According to LAK on r2SCAN geometries, an In atom (neighbours O at 2.08, 2.16 and 2.25 Å; nearest metal Ga at 3.14 Å; 3.79 Å from the defect) with the most spin in its sphere at an O vacancy holding one H (charge 0; as H on metal; the missing O was bonded to 2 In, 1 Ga and 1 Zn; nearest metals Ga at 1.8 Å, Zn at 2.0 Å, In at 2.3 Å, In at 3.6 Å and In at 3.7 Å) in non-crystalline InGaZnO₄ formed by cooling at 270 kelvin per picosecond (remark: not checked against measurements; a learned potential made the glass; the isotropic part lacks core polarization; this form is never the stable one in HSE06) has a ¹¹⁵In hyperfine tensor average (A_xx + A_yy + A_zz)/3 of 6389 MHz, an A_min(¹¹⁵In) (hyperfine principal value of smallest magnitude) of 6316 MHz, a ¹¹⁵In hyperfine coupling tensor principal component (intermediate in magnitude) of 6321 MHz and a ¹¹⁵In HFCC (largest-magnitude principal component) of 6530 MHz.